DFT results

Calculations on the reaction CF3COOH → C2HO2F3(CH3)* (in which the surface's Si-C bond parts, with what it took from the surface in brackets) on SiOCH, modeled as methylated amorphous SiO2 with 2.8 Si-CH3 and 1.4 OH per nm² (1.45 nm² supercell) with r2SCAN+rVV10 (remark: one patch of a glass that a learned potential made; the slab may have a lower form) yield a QTAIM charge of the reacting Si atom at the transition state of 3.27 e and a QTAIM charge of the reacting O atom at the transition state of -1.38 e.

With r2SCAN+rVV10, we obtain for the reaction N-SiH(NMe2)2* + H → N-SiH(NMe2)* + HNMe2 (ligand's removal by a hydrogen atom; following N-H* + SiH(NMe2)3 → N-SiH(NMe2)2* + HNMe2; the grafted Si is bonded to one NH of the surface) on β-Si3N4(0001) with mixed NH2 (6.0 per nm²) and NH (6.0 per nm²) termination (1.50 nm² surface cell) (remark: the saddle covers only part of the step) a qB(reacting Si, TS) of 3.10 e, a qB(reacting N, TS) of -1.37 e and a qB(reacting H, TS) of -0.10 e.